Simulation summary

monoclinic HfTi₃Zr₈N₄ (space group No. 12) by optB88-vdW (remark: doubtful: it includes the strain energy of another functional's geometry) → enthalpy of mixing ΔH_mix from the Immm end members HfZr₂N and TiZr₂N 7.718 meV/atom